{"compound": "gas-phase reaction Ti(N(CH3)2)4 + Si(NH2)4 → Ti(NHSi(NH2)3)(N(CH3)2)3 + HN(CH3)2", "system": "second reactant: a molecular model of an amino group; surface modeled: silicon nitride", "method": "ωB97X-D3(BJ)", "Ti-N distance (reacting bond in the first reactant) [Å]": 1.90, "Ti-N Mayer bond order (reacting bond in the first reactant)": 0.96, "Hirshfeld charge on the Ti in the first reactant [e]": 0.51, "H-N distance (reacting bond in the second reactant) [Å]": 1.01, "H-N Mayer bond order (reacting bond in the second reactant)": 0.95}
{"compound": "CH2 adsorbed on the bare (0001) facet of Co", "system": "coverage 1.19 per nm², intact", "method": "rev-vdW-DF2", "remark": "the same calculation in r2SCAN+rVV10 missed its lab check", "adsorption energy (negative if bound) [eV]": -4.24}
{"compound": "the reaction Ru(CO)* → Ru* + CO* on Al-terminated RuAl(100)", "method": "optB88-vdW//rev-vdW-DF2", "remark": "the same calculation in rev-vdW-DF2 missed its lab check", "activation barrier from the adsorbed reactant [eV]": 1.91}
{"compound": "EtSH adsorbed on hydroxylated anatase TiO2(001), with 4.7 terminal OH per nm²", "system": "coverage 0.78 per nm², intact", "method": "rev-vdW-DF2//r2SCAN+rVV10", "remark": "not checked against measurements; the real surface's reconstruction is left out", "adsorption energy (negative if bound) [eV]": -0.56}
{"compound": "beta′-AgZn", "space_group": "Pm-3m", "method": "RPBE + Boltzmann transport", "remark": "the same calculation in r2SCAN missed its lab check", "electron mean free path at 295 K, as ρλ over the phonon-limited resistivity [nm]": 11.8, "current-weighted electron mean free path at 295 K [nm]": 12.2}
{"compound": "bare bixbyite-type In2O3(111)", "system": "ligand transfer O* + BBr3 → O-BBr2* + Br*, which hands Br to a top In atom (originally bonded to 5 O), 1.78 nm² cell", "method": "HSE06-D3(BJ)//r2SCAN+rVV10", "remark": "not checked against measurements", "adsorption energy before reaction (negative if bound) [eV]": -3.12}
{"compound": "diamond-cubic germanium", "system": "complex of interstitial H and substitutional Sn, net spin 0 μB at charge +1 and 1 μB at charge 0, in a metastable form at charge 0", "method": "hybrid DFT (HSE06)", "remark": "one charge is never the lowest (negative U); the pair isn't bound at some charges; depends on the cell's size", "mass-weighted displacement ΔQ between the charge states (+1/0) [amu^½ Å]": 0.89, "largest displacement of an atom between the charge states (+1/0) [Å]": 0.13}
{"compound": "the reaction Al(C2H5)2(hfac)* → Al(C2H5)2* + hfac* on Al-terminated θ-CuAl2(001)", "system": "hfac: hexafluoroacetylacetonate", "method": "r2SCAN+rVV10//rev-vdW-DF2", "remark": "this method puts whole depositions too far uphill; the surface itself rearranges", "reaction energy (each species adsorbed separately) [eV]": 0.24}
{"compound": "gas-phase reaction Cu(dmamp)2 → Cu(dmamp) + dmamp", "system": "dmamp: 1-dimethylamino-2-methyl-2-propoxo", "method": "PBE0-D3(BJ)", "Cu-O distance to the leaving ligand in the reactant [Å]": 1.861, "Cu-N distance to the leaving ligand in the reactant [Å]": 2.065, "total Wiberg-Mayer bond order to the leaving ligand": 0.65, "Bader charge on the leaving ligand in the reactant [e]": -0.55, "electronic dissociation energy to unrelaxed fragments [kJ/mol]": 422}
{"compound": "extra copper atom in a low-density model of amorphous SiO2", "system": "charge +2, Fermi level at mid-gap, mean over cells' lowest sites", "method": "r2SCAN+rVV10 on r2SCAN geometries", "remark": "not checked against measurements; the glass is a bond-switching model", "solution energy (against bulk Cu) [eV]": 5.20, "solution energy (against a free Cu atom) [eV]": 1.07}
{"compound": "the reaction dmap* → CH3N(CH2)CH2CH(CH3)O* + H* on δ-Ni2Si(100)", "system": "dmap: 1-dimethylamino-2-propoxide", "method": "non-spin-polarized r2SCAN+rVV10//rev-vdW-DF2", "remark": "the same calculation in rev-vdW-DF2 missed its lab check; these minima needn't be the lowest", "forward barrier from the local minimum just before the transition state [eV]": 1.085, "reverse barrier from the local minimum just after the transition state [eV]": 0.275}
{"compound": "clean AlN (10-10)", "system": "neutral Si atom on Al's site, 1.23 nm² cell", "method": "r2SCAN+rVV10", "remark": "this method missed its lab check", "segregation energy from the sixth atomic layer to the top atomic layer (negative if favourable) [eV]": -1.02, "segregation energy from the sixth atomic layer to the second atomic layer (negative if favourable) [eV]": -1.26, "segregation energy from the sixth atomic layer to the third atomic layer (negative if favourable) [eV]": -0.42, "segregation energy from the sixth atomic layer to the fourth atomic layer (negative if favourable) [eV]": -0.42}